Calculated properties

According to r2SCAN+rVV10//rev-vdW-DF2, the SiH4* → SiH3* + H* step on the (111) facet of Rh precovered with 1.3 hfac per nm² (1.57 nm² cell, hfac: hexafluoroacetylacetonate) (remark: not checked against measurements; an adsorbed state may be short-lived; only a state on top of the layer, and a chemisorbed one may have been missed; it may split as it lands; the slab's lower magnetic state isn't used) has a ΔE of reaction with adsorbates at infinite separation of -3.20 eV.

According to r2SCAN+rVV10, bilayer GaSe (parallel, AbbA BccB → AbbA CaaC sliding) (biaxially strained by +2%, stacking written from the bottom layer up, anion sites capitalized) (remark: this method missed its lab check) has a shear soliton width (Frenkel-Kontorova model) of 4.29 nm.

At the HSE06-D3(BJ)//r2SCAN+rVV10 level, the reaction GeH3SiH3(g) → GeH2SiH3* + H* (dissociative adsorption) at the two atoms of one dimer (bare Si and bare Si) on otherwise Cl-covered Si(001)-2×1 (2.36 nm² cell) (remark: not checked against measurements) shows a ΔE_ads of the pre-reaction complex (negative when bound) of -0.95 eV and a reaction energy relative to the separated reactants of -2.73 eV.

At the DFT (r2SCAN) level, the Co_Cu + C_i defect complex in cubic Cu in Fm-3m (3.11 Å pair in a 108-site cell, 3 host atoms common to both first shells, C–Cu coordination number 6) shows a d_min(C-Cu) of 1.91 Å.